Compound  Symmetry  Case  measured  Functional  Remark  Result
tetragonal HfMnRh4Zn2  P4/mmm, no. 123  -  -  r²SCAN + SOC  -  MAE density 0.90 MJ/m³; MAE 0.64 meV per magnetic atom
triclinic La3AuS6  P-1, no. 2  -  -  r²SCAN+rVV10  -  V_zz at the Au nucleus 19.6 ×10²¹ V/m²; Au-site field-gradient asymmetry parameter 0.46; absolute value of the nuclear quadrupole coupling constant of gold 260 MHz; highest NQR transition frequency for Au 134 MHz
tetragonal CrRh6Zn  P4/mmm, no. 123  -  -  r²SCAN + SOC  -  MAE density 0.098 MJ/m³; MAE 0.066 meV per magnetic atom
Sr2HgBr6  P21/c  -  -  r²SCAN+rVV10  -  V_zz at the Hg nucleus -16.4 ×10²¹ V/m²; Hg-site field-gradient asymmetry parameter 0.61
cubic Ca8Rh4B  Fd-3m, no. 227  -  -  DFT (r2SCAN)  -  V_zz at the Rh nucleus -3.11 ×10²¹ V/m²; Rh-site field-gradient asymmetry parameter 0.00; V_zz at the B nucleus 0.00 ×10²¹ V/m²
tetragonal MnFe2AuN  P4/mmm, no. 123  -  -  DFT (r2SCAN)  -  Fe-site field-gradient asymmetry parameter 0.64
BiOF(001) [P4/nmm] on a BaSnF6(10-10) [R-3] substrate  -  -  -  r²SCAN+rVV10 with HSE06 band edges  this method missed its lab check  conduction band discontinuity ΔE_c (positive if higher in BiOF) -0.32 eV
cubic Ba4Sb6O19  I23, no. 197  Nd on the Ba site, in the growth that favours it most  -  r²SCAN with HSE06 band edges  further charges may be stable  ΔE_f(q = +1) with the Fermi energy at the VBM -0.83 eV; ΔE_f(q = 0) with the Fermi energy at the VBM 1.89 eV
monoclinic BaAuCrTe3  P2_1/m, no. 11  -  -  r²SCAN+rVV10  -  absolute value of the nuclear quadrupole coupling constant of gold 80.3 MHz; highest NQR transition frequency for Au 40.5 MHz
orthorhombic Sr2IrPtSn4  Amm2, no. 38  -  -  DFT (r2SCAN)  -  V_zz at the Ir nucleus -9.47 ×10²¹ V/m²; Ir-site field-gradient asymmetry parameter 0.23; absolute value of the nuclear quadrupole coupling constant of iridium 187 MHz; highest NQR transition frequency for Ir 94.3 MHz; V_zz at the Pt nucleus -6.79 ×10²¹ V/m²; Pt-site field-gradient asymmetry parameter 0.32
CdI2-type VCl2  P-3m1  -  formation enthalpy -110 kcal/mol, or -1.59 eV/atom (CdI2 type, 298 K)  r²SCAN0  -  E_form -2.26 eV atom⁻¹
zinc-blende GeSi  F-43m, no. 216  Gd on the Si site, in the growth that favours it most  -  r²SCAN with HSE06 band edges  -  ΔE_f(q = +1) with the Fermi energy at the VBM 3.58 eV; ΔE_f(q = 0) with the Fermi energy at the VBM 3.89 eV